DFT results

When ScCuOS [P4/nmm, #129] (under 5 GPa) is calculated with r²SCAN+SOC, the average volume per atom is 13.0 Å^3/atom.

When BaMoAsO6 [P312] is calculated with PBEsol+U+SOC, the total magnetic moment per atom is 0.11 μB/atom.

When K2NaLiZn2Se4 [C222] is calculated with WC, the computed smallest direct gap is 1.565 eV.

We ran GGA-PBEsol on Ba2CaAu [P4/mmm] (on the lattice of Ba2SrAu) and found that its electron-phonon resistivity at 300 K is 39.1 μΩ·cm.

When the indium aluminum selenide InAlSe$_{2}$ [R3m, #160] is calculated with r2SCAN meta-GGA, the E$_{f}$ is -0.71 eV/atom.

When Hf$_{2}$MnFeRu$_{4}$ intermetallic [I4/mmm, #139] is calculated with HSE06 hybrid DFT, the D(E) averaged from about 0.2 eV below to about 0.2 eV above E$_{F}$ is 0.388 states/eV per atom, the spin polarization around the Fermi energy is 56.81 % and the highest spin moment of any atom is 4.090 μ_B.

We ran PET-OMat-S+D3(BJ) (machine-learned potential) on rhombohedral indium monoselenide (biaxially strained by +1.2% in the (0001) plane) and found that its minimum optical phonon frequency ω$_{min}$ at the Γ point (imaginary modes negative) is 42.93 cm-1.

When Sc$_{3}$Ni$_{2}$Ga intermetallic [P4/mmm, #123] is calculated with HSE06 hybrid DFT, the elastic modulus C$_{33}$ is 181.8 GPa, the elastic modulus C$_{44}$ is 58.15 GPa, the ν$_{H}$ is 0.261, the polycrystalline P-wave velocity is 5.816 km/s, the shear sound speed (polycrystalline) is 3.309 km/s and the Debye temperature (elastic) is 427.9 K.

We ran HSE06 hybrid DFT on LiRhSe2 [R-3m] and found that its computed band gap E$_{g}$ is 1.52 eV.

We ran r2SCAN meta-GGA on AlPS$_{2}$Te$_{2}$ [P1, #1] and found that its mass density is 3.611 g/cm³, its ⟨d$_{NN}$⟩ is 2.243 Å, its lattice constant a is 6.019 Å, its cell length b is 6.061 Å, its c is 6.092 Å and its mean interatomic distance between tellurium and its 2 nearest neighbouring atoms is 2.562 Å.

When the platinum nickel oxide PtNi$_{3}$O$_{6}$ [R3, #146] (biaxially strained by +3% in the (0001) plane) is calculated with LDA+U, the total magnetic moment per atom is 0.00 μB/atom.

We ran GGA-PBEsol on the magnesium yttrium gallium silicide Mg$_{2}$Y$_{6}$Ga$_{3}$Si [I4mm, #107] (biaxially strained by -0.8% in the (001) plane) and found that its average volume per atom is 23.0 Å^3/atom.